Task: estimate the r²SCAN+rVV10 result for a reorganized amorphous Si3N4 surface with NH2 and NH terminations after HF adsorption to a coverage of 1.7 nm⁻² (1.16 nm² supercell) (remark: a rebuilt layer, which a real surface needn't reach; one patch of a glass that a learned potential made; the starting surface has a lower form).
Answer: vacuum level offset between the modified and unmodified surfaces (modified minus unmodified), referenced to the bulk-like region of the slab -0.39 eV

Q: What does HSE06//r²SCAN+rVV10 give for GaN(0001) (0.75 ML OH and 0.25 ML H2O filling the Ga top sites) + 1.0 HF adsorbed per nm² (1.05 nm² supercell) (remark: a rebuilt layer, which a real surface needn't reach; the polar slab has an unscreened field; the starting surface has a lower form)?
A: The vacuum level offset between the modified and unmodified surfaces (modified minus unmodified), referenced to the bulk-like region of the slab is 0.55 eV.

Q: What does rev-vdW-DF2//r²SCAN+rVV10 give for HF-covered rutile SnO2(110) (4.7 HF/nm², initially bare) (1.29 nm² supercell) (remark: sensitive to the slab's thickness)?
A: The vacuum level offset between the modified and unmodified surfaces (modified minus unmodified), referenced to the bulk-like region of the slab is 0.28 eV.

Q: What does RPBE//r²SCAN+rVV10 give for HCl-covered 4H-SiC(11-20) (3.7 HCl per nm², starting from the bare surface) (1.07 nm² supercell) (remark: r2SCAN+rVV10 missed its lab check on level shifts)?
A: The vacuum level offset between the modified and unmodified surfaces (modified minus unmodified), referenced to the bulk-like region of the slab is 0.29 eV.

Q: What does rev-vdW-DF2//r²SCAN+rVV10 give for germanium (100)-(2×1) with a single hydrogen on each dimer atom, after 3.1 H per nm² are replaced by fluorine (1.28 nm² supercell) (remark: r2SCAN+rVV10 missed its lab check on level shifts)?
A: The vacuum level offset between the modified and unmodified surfaces (modified minus unmodified), referenced to the bulk-like region of the slab is 1.13 eV.

Task: estimate the rev-vdW-DF2//r²SCAN+rVV10 result for initially bare α-Al2O3(0001), after replacing 5.1 O per nm² by S (1.37 nm² supercell) (remark: a rebuilt layer, which a real surface needn't reach).
Answer: vacuum level offset between the modified and unmodified surfaces (modified minus unmodified), referenced to the bulk-like region of the slab 2.09 eV

Task: estimate the RPBE//r²SCAN+rVV10 result for diamond(100)-(2×1), with one H on each dimer atom, after replacing 4.0 H per nm² by Cl (1.01 nm² supercell) (remark: r2SCAN+rVV10 missed its lab check on level shifts).
Answer: vacuum level offset between the modified and unmodified surfaces (modified minus unmodified), referenced to the bulk-like region of the slab 1.39 eV

Task: estimate the r²SCAN+rVV10 result for fluorinated anatase TiO2(101), with 5.2 terminal F and 5.2 bridging F per nm², after adsorbing 0.9 HF per nm² (1.16 nm² cell).
Answer: vacuum level offset between the modified and unmodified surfaces (modified minus unmodified), referenced to the bulk-like region of the slab -0.05 eV

Q: What does HSE06//r²SCAN+rVV10 give for initially clean Si(100)-p(2×2) with buckled dimers after adsorption of 3.4 I atoms per nm² (1.18 nm² supercell) (remark: r2SCAN+rVV10 missed its lab check on level shifts)?
A: The vacuum level offset between the modified and unmodified surfaces (modified minus unmodified), referenced to the bulk-like region of the slab is 0.19 eV.